When BaCa₂(O₂)₃ (#15) is calculated with r2SCAN+rVV10, the volumetric mass density is 4.20 g/cm³ and the cohesive energy of the solid is 4.81 eV/atom.

When UAu2Si2 (I4/mmm) is calculated with r²SCAN, the volumetric mass density is 12.19 g/cm³, the E_compound − E_competing phases is -46 meV per atom, the cohesive energy of the solid is 4.73 eV/atom and the density of states at the Fermi level is 0.33 per eV per atom.

We ran r²SCAN on LaWN₃ (#46) and found that its volumetric mass density is 9.35 g/cm³, its E_compound − E_competing phases is -92 meV per atom and its cohesive energy of the solid is 6.47 eV/atom.

We ran r²SCAN on Li₃AgO₂ (#72) and found that its volumetric mass density is 4.26 g/cm³, its E_compound − E_competing phases is 86 meV per atom and its cohesive energy of the solid is 3.68 eV/atom.

When Ti₄GaSi₇ (#119) is calculated with r²SCAN, the volumetric mass density is 4.41 g/cm³, the E_compound − E_competing phases is -2 meV per atom, the cohesive energy of the solid is 5.07 eV/atom and the density of states at the Fermi level is 0.26 per eV per atom.

When Li₂PtAl (#216) is calculated with PBE, the volumetric mass density is 7.07 g/cm³, the E_compound − E_competing phases is -71 meV per atom, the cohesive energy of the solid is 3.75 eV/atom and the density of states at the Fermi level is 0.35 per eV per atom.

When ferroelectric NaNO₂ is calculated with r²SCAN, the volumetric mass density is 2.21 g/cm³, the E_compound − E_competing phases is 29 meV per atom and the cohesive energy of the solid is 3.82 eV/atom. In experiments on it, the density is 2.168 g/cm³ (β, 298 K).

When spinel CdAl2S4 (Fd-3m) is calculated with r²SCAN, the volumetric mass density is 3.58 g/cm³, the E_compound − E_competing phases is 22 meV per atom and the cohesive energy of the solid is 4.01 eV/atom. Experiment gives it a density of 3.65 g/cm³ (spinel, phase made at high pressure).

We ran r2SCAN+rVV10 on NaLuSe₂ (#166) and found that its volumetric mass density is 6.12 g/cm³, its E_compound − E_competing phases is -156 meV per atom and its cohesive energy of the solid is 4.71 eV/atom.

We ran PBE on sphalerite-type CdTe and found that its volumetric mass density is 5.50 g/cm³ and its cohesive energy of the solid is 2.04 eV/atom. As measured, it has a density of 5.85 g/cm³ (cubic) and a cohesive energy of 2.06 eV per atom (heats of formation).

When TaP₂ (#12) is calculated with r²SCAN, the volumetric mass density is 8.44 g/cm³, the E_compound − E_competing phases is -58 meV per atom, the cohesive energy of the solid is 5.65 eV/atom and the density of states at the Fermi level is 0.05 per eV per atom. When it is measured, the density is 8.41 g/cm³ (NbAs2 type).

When Cu2MgGeO4 (C2/c) is calculated with r²SCAN, the volumetric mass density is 5.51 g/cm³, the E_compound − E_competing phases is 11 meV per atom and the cohesive energy of the solid is 4.74 eV/atom.

When CaCo₂O₄ (#11) is calculated with PBEsol, the volumetric mass density is 5.01 g/cm³.

When NbPtAu (#129) is calculated with r²SCAN, the volumetric mass density is 16.14 g/cm³, the E_compound − E_competing phases is 31 meV per atom, the cohesive energy of the solid is 5.62 eV/atom and the density of states at the Fermi level is 0.46 per eV per atom.

We ran r²SCAN on Ba₂ScInO₅ (#26) and found that its volumetric mass density is 5.94 g/cm³, its E_compound − E_competing phases is 15 meV per atom and its cohesive energy of the solid is 5.61 eV/atom.

We ran r²SCAN on Bi₂P₄O₁₃ (#15) and found that its volumetric mass density is 4.70 g/cm³, its E_compound − E_competing phases is -12 meV per atom and its cohesive energy of the solid is 5.05 eV/atom.